DFT results

Formula; Space group; System; Functional; Result
SrCa2Zn8Ga; R-3m, #166; -; PET-OMat-S (machine-learned potential); formation energy -0.26 eV/atom
Mg4HgSeTe4; Imm2, #44; -; GGA-PBEsol; computed band gap 1.30 eV
TiMo3Te8; Cm; neutral Te vacancy (site 2 of 4), 24-atom cell, from the pure elements; r²SCAN+rVV10; formation energy 3.21 eV
Au3SbBi2; Cmcm; -; r²SCAN; volume 24.9 Å³/atom
ScZn2Ga2; I4/mmm, #139; (100) face, 3.9 Å film; LDA; density of states within about 0.2 eV of the Fermi level 0.508 states/eV per atom
TiWO3; C2/m; (100) surface, 15.6 Å film; SCAN+rVV10; density of states within about 0.2 eV of the Fermi level 0.486 states/eV per atom
CaPdF5; C2/c, #15; -; r²SCAN; "lattice constant a 9.206 Å; lattice constant b 6.385 Å; lattice constant c 8.156 Å; β of the conventional cell 116.4 °"
NiSnBi; -; (11-20)-oriented film, about 8 Å thick (on the ordered crystal's own axes), with In for the outermost Sn; vdW-DF-cx; computed band gap 0.00 eV